Calculated properties

Task: estimate the SevenNet-l3i5 (machine-learned potential) result for a neutral Ag vacancy (site 3 of 4) in Ag4Al3 in P1 (28-atom cell, Al-rich).
Answer: defect formation energy 0.52 eV

Q: What does DFT (r2SCAN) give for HgBaKSb (110) in F-43m (thickness t = 8.7 Å)?
A: The surface energy per unit area is 0.40 J m-2.

Q: What does HSE12s give for CoZr2S4 (010) in Cm (thickness t = 5.4 Å)?
A: The net spin moment is 0.24 μB/atom.

Task: estimate the DFT (r2SCAN) result for Ag(Rh) in Al8Rh2Ti in Immm (1 of 6 replaced).
Answer: electronic density of states near the Fermi level (within about 0.4 eV) 0.271 states/eV per atom

Task: estimate the hybrid DFT (HSE06) result for rock-salt BaO.
Answer: volume 21.2 Å³ per atom

Task: estimate the OFR2 result for Bi3ScO6 in R-3.
Answer: harmonic average of the effective mass of holes over crystal directions 1.238 m_0 and median optical transition energy E_med 5.587 eV

Q: What does hybrid DFT (HSE06) give for NiV6P in P3?
A: The electronic density of states near the Fermi level (within about 0.4 eV) is 0.721 states/eV per atom.

Q: What does r²SCAN+D3(BJ) give for Te(I) (site 3 of 6) in MgI2 in P3m1 (1 of 24 replaced)?
A: The calculated largest eigenvalue gap in the neighborhood of the Fermi level is 3.157 eV and the calculated ε(lowest unoccupied) − ε(highest occupied) is 0.000 eV.

Q: What does DFT (r2SCAN) give for Pb4WMo3Hf8 in I4/mmm?
A: The crystal density is 13.94 g/cm³, the ⟨dNN⟩ is 2.943 Å, the a is 7.062 Å, the unit-cell edge length c is 13.03 Å, the average nearest-neighbor distance around Mo (CN = 8) is 2.905 Å and the average nearest-neighbor distance around W (CN = 8) is 2.903 Å.

Task: estimate the DFT (r2SCAN) result for a neutral Ga vacancy in GaAlS3 in R32 (40-atom cell).
Answer: average outward displacement of the defect's nearest neighbors 0.041 Å and largest displacement of a host atom 0.346 Å

Q: What does HISS give for AlAuS2 (110) in P2/c (thickness t = 9.4 Å) (remark: doubtful: it includes the strain energy of another functional's geometry)?
A: The surface energy per unit area is 0.66 J m-2.

Task: estimate the hybrid DFT (HSE06) result for the (110) surface of La3AuS6 in P-1 (10.7 Å film).
Answer: ⟨dNN⟩ 2.576 Å, vertical distance between the film's topmost and bottommost nuclei 9.704 Å and shortest interatomic distance 2.352 Å

Task: estimate the MACE-MPA-0 (machine-learned potential) result for the (101) surface of Sc3Ru2Au in P4/mmm (12.3 Å film).
Answer: surface energy per unit area 1.89 J m-2

Q: What does DFT-PBEsol give for GaCuHfSc in F-43m?
A: The elastic stiffness constant C12 is 99.14 GPa, the elastic stiffness constant C44 is 68.47 GPa, the max. atomic spin moment ms is 0.115 μB, the Poisson's ratio (Voigt–Reuss–Hill average) is 0.328, the longitudinal sound speed in the polycrystalline material is 4.499 km s⁻¹ and the isotropic aggregate VS is 2.276 km s⁻¹.

Task: estimate the DFT-PBEsol result for neutral V(Cu) (6-fold site) in Cu3Ni2Y2 in C2/m (28-atom supercell, elemental reference states).
Answer: defect formation energy 1.53 eV

Q: What does HSE03 give for a neutral Ag-on-Ca antisite in CaAgCu4 in F-43m (24-atom cell)?
A: The electronic density of states near the Fermi level (within about 0.4 eV) is 0.279 states/eV per atom.